Compound	Space group	Method	Electronic density of states at the Fermi level N(EF) [per eV per atom]
La12Ni6Si	Im-3	r²SCAN	1.03
NiGa3	Pnma	r²SCAN	0.28
Ti4WZn3	P4/mmm	r²SCAN	0.58
LaCo2Zn	R3m	r²SCAN	0.55
ordered RuI1.5Br1.5	Pm	r2SCAN+rVV10	0.18
Co2IrAl4	R-3m	r²SCAN	0.59
Mg14GaSn	Amm2	r²SCAN	0.38
TaSeS	P3m1	r2SCAN+rVV10	0.52
NaMo3S3	P63/m	r²SCAN	0.008
Y4MgRu2Zn	R-3m	r²SCAN	0.57
KAmS2	R-3m	r2SCAN+rVV10	0.58
PbO2	Pnma	r²SCAN	0.015
BaLa14Y	Amm2	r²SCAN	1.01
Y2Rh3Si5	C2/c	r²SCAN	0.38
Nb2Cr4Al3C3	C2/c	r²SCAN	0.30
MnIr3	Pmmm	r²SCAN	0.73
Ag2ScSn3Te6	C2/m	r2SCAN+rVV10	0.25
YZrPd2	Amm2	r²SCAN	0.65
HfTa2Co9	R-3m	r²SCAN	1.15
Ca2LaSb2	P-3m1	r2SCAN+rVV10	0.68
La4Rh3	I-43d	r²SCAN	0.73
Mg3Bi	Pm-3m	r²SCAN	0.37
Pd12Au3Sb	P4/mmm	r²SCAN	0.98
MgAg2Zn	Imm2	r²SCAN	0.21